HSE06 run on CaGeTe₂ [Pm], Ga_Ge, 1 in 8 finished: calculated largest Eg near the Fermi energy = 0.752 eV, calculated HOMO-LUMO gap = 0.000 eV
HSE06 run on Sc₈Si₄TeSe₃ [R-3m] (remark: doubtful: it includes the strain energy of another functional's geometry) finished: heat of formation = -1.25 eV per atom